Ga2BP3 in Cc, neutral B interstitial, 36-atom cell by DFT (LDA) → maximum host-atom displacement 0.837 angstrom
ScNb$_2$VB$_4$ in Amm2, #38, Mn at the vanadium position, 1 of 4 replaced by DFT (PBE) → N(E) within ~0.4 eV of E$_F$ 0.466 states/eV per atom, spin polarisation near the Fermi level 2.60 %, cell spin magnetic moment 0.722 μ_B, maximum atom-resolved spin moment 1.228 μ_B
SrAl4, (100) film, about 9 Å thick by MS2 → work function φ 3.71 eV
In$_2$Ga$_2$Se$_3$Te in P3m1, #156, Sb at the Se position (site 1 of 3), 1 of 12 replaced by optB86b-vdW (remark: doubtful: it includes the strain energy of another functional's geometry) → energy of substitution 1.81 eV